| formula | space group | system | functional | remark | result |
|---|---|---|---|---|---|
| monoclinic MgHgS2 | #8 | - | ωB97X | - | calculated electronic band gap 7.11 eV |
| rhombohedral CoPtF6 | #148 | under biaxial strain of -0.8% in the (10-10) plane | DFT-HSE06 | without LO-TO splitting | top zone-centre optical mode 631 cm⁻¹ |
| TaMoCo2 | Pmmm | - | DFT-HSE06 | - | N(E) within ~0.2 eV of EF 0.713 states/eV per atom |
| monoclinic Sn5C4Ge | #8 | - | DFT-r2SCAN | - | average distance from the Sn site to the atoms in its nearest-neighbour shell 2.222 angstrom |
| trigonal Mg5HgSe4Te2 | #156 | - | DFT-HSE06 | - | calculated min. direct gap 1.387 eV; reciprocal of the direction-averaged inverse hole effective mass 0.448 m_0 |
| Cu2Si | P-62m | - | DFT-PBEsol | without LO-TO splitting | top zone-centre optical mode 336 cm⁻¹ |
| monoclinic Li2PbO3 | #15 | - | PET-OMAD-S (machine-learned potential) | - | average lattice thermal conductivity at 300 K 4.800 W/m·K; lattice thermal conductivity (κxx + κyy + κzz)/3 at 300 K with one isotope per element 4.816 W/m·K |
| orthorhombic CrRh2 | #71 | - | DFT-HSE06 | not the ground state; doubtful | calculated electronic band gap 0.00 eV |